Simulation summary

RbZnP [P63/mmc, no. 194] | HISS | computed smallest direct gap 1.728 eV
Sn2Ge3 [I41], neutral Ge vacancy (next to 2 Ge and 2 Sn), 30-atom cell | LDA | density of states within about 0.4 eV of the Fermi level 0.217 states/eV per atom